Computed values

- reduced-density amorphous InGaZnO4 (ρ = 5.24 g cm⁻³), O atom (bonded to 2 Ga and 1 Zn; 3.93 Å from the defect) at interstitial H (charge -1; as H on metal; nearest metals In at 1.8 Å, In at 2.8 Å, Ga at 3.0 Å, Zn at 3.2 Å and In at 3.3 Å): r²SCAN (remark: not checked against measurements; a learned potential made the glass; usually not the lowest form at this charge; includes a lasting rearrangement of the glass; without the cell's charged background, about 0.2 eV higher per unit of positive charge; with the core hole its sign may differ) initial-state O 1s binding energy relative to the average for oxygen in the defect-free film 0.46 eV, O 1s BE shift (initial state only, same atom, defective minus pristine) 0.07 eV